DFT results

| formula | symmetry | system | functional | remark | substitution energy [eV] |
|---|---|---|---|---|---|
| trigonal Cd₅ZnS₃Se₃ | #156 | sulfur-site chlorine (next to 4 Cd), 1/9 substitution | PBE+D3(BJ) | doubtful: it includes the strain energy of another functional's geometry | 0.57 |
| rhombohedral LiOs₂AgO₆ | #155 | oxygen-site carbon (next to 1 Li and 2 Os), 1/24 substitution | DFT-PBE | doubtful: it includes the strain energy of another functional's geometry | 3.12 |
| monoclinic InGaO₃ | - | gallium-site germanium, 1/6 substitution | DFT-PBE | - | 1.26 |
| rutile-type iridium oxide | - | iridium-site aluminum, 1/8 substitution | DFT (LDA) | doubtful: it includes the strain energy of another functional's geometry | -5.56 |
| orthorhombic TiW | #65 | titanium-site manganese, 1/16 substitution | MACE-MPA-0 (machine-learned potential) | - | -0.29 |
| rhombohedral NaLiTaNbO₆ | #146 | sodium-site lead, 1/4 substitution | PET-OMAD-S (machine-learned potential) | - | 2.59 |
| vanadium diselenide | - | vanadium-site antimony in a sheet, in-plane εxx = εyy = +1.6%, 1/12 substitution | DFT (r2SCAN) | not the ground state; doubtful: it includes the strain energy of another functional's geometry | 2.84 |
| cubic LiNiGa₂ | #225 | nickel-site copper, 1/8 substitution | DFT-PBEsol | - | 0.73 |
| orthorhombic TiTaAl₄ | #38 | tantalum-site tungsten, 1/6 substitution | DFT (r2SCAN) | doubtful: it includes the strain energy of another functional's geometry | 0.90 |
| cubic GaAl₃N₄ | #215 | nitrogen-site carbon, 1/16 substitution | DFT-PBEsol | - | 4.84 |
| rock-salt SrS | Fm-3m | N substituting for S, 1 in 27 | DFT-PBEsol | - | 4.97 |
| tetragonal Al₂AsPO₈ | #82 | aluminum-site cadmium, 1/4 substitution | DFT-PBEsol | - | 7.46 |
| tetragonal Zn₄ZrSb₂As₂ | #123 | zirconium-site hafnium, 1/4 substitution | DFT-PBEsol | - | 0.38 |
| tetragonal lithium hydroxide | #129 | lithium-site lead, 1-in-8 doping, with -1% equibiaxial strain parallel to (001) | PBE+D3(BJ) | - | 6.35 |
| ScBi₂SbTe₆ | - | bismuth-site gallium (site 2 of 2) in a sheet, 1/4 substitution | PET-MAD-S 1.6 (machine-learned potential) | - | 0.23 |
| Zn4SO3 | P-43m | N substituting for O, 1 in 12 | SevenNet-l3i5 (machine-learned potential) | - | 3.94 |
| 4H-silicon carbide | - | carbon-site boron (site 1 of 2), 1-in-16 doping, with -1.6% equibiaxial strain parallel to (0001) | PET-OMat-S (machine-learned potential) | - | 2.17 |
| orthorhombic WIr₃O₈ | #71 | iridium-site tantalum (site 1 of 2), 1/6 substitution | BLYP | - | -6.01 |
| trigonal SnSi₄C₅ | #156 | silicon-site boron (site 3 of 4), 1/12 substitution | DFT-PBE | doubtful: it includes the strain energy of another functional's geometry | 2.47 |
| tetragonal Cd₂TeSe | #115 | cadmium-site vanadium, 1/16 substitution | DFT (r2SCAN) | - | 0.53 |
| trigonal Mo₃NbS₄Se₄ | #156 | selenium-site bromine (site 1 of 4), 1/12 substitution | PBE+D3(BJ) | - | 0.60 |
| TiSnS3Se | P3m1 | Zr substituting for Sn, 1 in 4 | PET-OMAD-S+D3(BJ) (machine-learned potential) | - | -2.78 |
| tetragonal Re₂B | #140 | rhenium-site chromium, 1/16 substitution | PET-OMat-S (machine-learned potential) | - | -0.64 |
| rhombohedral Si₄CGe₃ | #160 | silicon-site cobalt (next to 1 C), 1/16 substitution | DFT-PBEsol | - | 0.93 |